| compound | space group | method | bulk modulus K [GPa] |
|---|---|---|---|
| AlNiNb | Imma | r²SCAN | 188 |